{"compound": "FeSbO4", "space_group": "F222", "system": "+2.4% biaxial strain in the (100) plane, other dimensions held", "method": "r²SCAN", "mean distance to the nearest neighbour [Å]": 1.991, "shortest distance from Sb to its first shell of neighbours [Å]": 1.968, "longest distance from Sb to its first shell of neighbours [Å]": 2.024}
{"compound": "silver yttrium sulfide (AgYS2)", "space_group": "#166", "system": "keeping the NaYS2 lattice", "method": "GGA-PBE", "mean distance to the nearest neighbour [Å]": 2.808, "mean distance from the Ag site to its 6 nearest neighbours [Å]": 2.916}
{"compound": "indium gallium selenide (InGaSe3)", "space_group": "#155", "system": "keeping the InGaS3 lattice", "method": "GGA-PBE", "mean distance to the nearest neighbour [Å]": 2.505, "mean distance from the Se site to its 4 nearest neighbours [Å]": 2.580}
{"compound": "strontium lead hafnium oxide (SrPbHf2O6)", "space_group": "#121", "system": "keeping the SrPbTi2O6 lattice", "method": "GGA-PBEsol", "mean distance to the nearest neighbour [Å]": 2.078, "mean distance from the Hf site to its 6 nearest neighbours [Å]": 1.991}
{"compound": "BiTaO2Se2", "system": "free-standing 2D crystal", "method": "GGA-PBE", "mean distance to the nearest neighbour [Å]": 2.367, "height between the outermost atoms [Å]": 3.600, "lattice constant a [Å]": 3.119, "lattice constant b [Å]": 6.722, "mean distance from the O site to its 2 nearest neighbours [Å]": 2.044}
{"compound": "RuIr4Co3", "space_group": "P2", "system": "+4.5% shear strain between [001] and [010]", "method": "GGA-PBEsol", "mean distance to the nearest neighbour [Å]": 2.571, "shortest distance from Ir to its first shell of neighbours [Å]": 2.564, "longest distance from Ir to its first shell of neighbours [Å]": 2.710}
{"compound": "Pt3NiGe2Si2", "space_group": "#6", "system": "-4.5% (001) biaxial strain, out-of-plane dimension fixed", "method": "GGA-PBEsol", "mean distance to the nearest neighbour [Å]": 2.359, "shortest distance from Pt to its first shell of neighbours [Å]": 2.363, "longest distance from Pt to its first shell of neighbours [Å]": 2.884}
{"compound": "MnC2O6", "space_group": "#14", "system": "+2.4% (001) biaxial strain, out-of-plane dimension fixed", "method": "r2SCAN+D3(BJ)", "mean distance to the nearest neighbour [Å]": 1.353, "shortest distance from O to its first shell of neighbours [Å]": 1.269, "longest distance from O to its first shell of neighbours [Å]": 1.301}
{"compound": "scandium aluminum oxide (Sc3AlO6)", "space_group": "#8", "system": "keeping the Ga3AlO6 lattice", "method": "GGA-PBE", "mean distance to the nearest neighbour [Å]": 1.953, "mean distance from the Sc site to its first shell of neighbours [Å]": 2.118}
{"compound": "SrHfSb2Te2", "space_group": "#99", "system": "-2.25% (100) biaxial strain, out-of-plane dimension fixed", "method": "GGA-PBEsol", "mean distance to the nearest neighbour [Å]": 3.007, "shortest distance from Sr to its first shell of neighbours [Å]": 3.202, "longest distance from Sr to its first shell of neighbours [Å]": 3.415}
{"compound": "lanthanum scandium aluminum oxide (La2ScAlO6)", "space_group": "#148", "system": "keeping the La2LuAlO6 lattice", "method": "DFT-LDA", "mean distance to the nearest neighbour [Å]": 2.048, "mean distance from the Sc site to its 6 nearest neighbours [Å]": 2.093}
{"compound": "t-elemental selenium", "system": "+1.6% (10-10) biaxial strain", "method": "PBE+D3(BJ)", "remark": "doubtful: the result may have an error that comes from the set-up or the analysis", "mean distance to the nearest neighbour [Å]": 2.447}